DFT results

At the AMSET (on r2SCAN's bands) level, tetragonal AlGaCdSe4 [I-4, no. 82] shows a mobility of electrons in the cell of 200.7 cm²/(V s) and a mobility of holes in the cell of 21.9 cm²/(V s).

At the derived from VASP (r2SCAN) and from the RPA on formation and cohesion (on r2SCAN's orbitals) level, HfBe5 [P6/mmm] shows an excess of the RPA's formation energy over the functional's of 0.03 eV per atom.